DFT results

lanthanum iridium bromide La₄Ir₂Br (R3̄m) by r2SCAN+rVV10 -> net spin moment 0.00 μB/atom
Na2PdS2 (Cmc21) by HSE06+D3 -> net spin moment 0.00 μB/atom
Hg₂I₃Br (Cm) by r2SCAN+rVV10 -> net spin moment 0.00 μB/atom
gadolinium copper oxide GdCuO₃ (R3̄c) by r2SCAN+U -> net spin moment 0.00 μB/atom
barium copper oxide BaCu₂O₂ (I4₁/amd) by r2SCAN+U -> net spin moment 0.00 μB/atom
intermetallic YPdGa₂ (Cmcm) by r2SCAN+rVV10 -> net spin moment 0.00 μB/atom
Ru63Pt (Fmm2) by r²SCAN -> net spin moment 0.00 μB/atom
intermetallic Mo₈Cr (I4/mmm) by r2SCAN+rVV10 -> net spin moment 0.00 μB/atom
Bi₂GeSe₄ (R3̄m) by r2SCAN+rVV10 -> net spin moment 0.00 μB/atom
ThBC (P4₁22) by r²SCAN -> net spin moment 0.00 μB/atom
silver niobium oxide AgNbO₃ (Cmcm) by r2SCAN+rVV10 -> net spin moment 0.00 μB/atom
Rb7Na4PbCe4F24 (P2) by r2SCAN+U (remark: the magnetic order is undecided) -> net spin moment 0.07 μB/atom
cesium copper fluoride Cs₄Cu₃F₁₀ (C2/m) by r2SCAN+U+rVV10 -> net spin moment 0.00 μB/atom
cobalt tin sulfide Co₂Sn₃S₃ (R3̄) by r²SCAN -> net spin moment 0.00 μB/atom
thallium aluminum selenide TlAlSe₂ (I4/mcm) by r²SCAN -> net spin moment 0.00 μB/atom
cesium barium iron arsenide CsBaFe₄As₄ (Cmmm) by r²SCAN -> net spin moment 0.00 μB/atom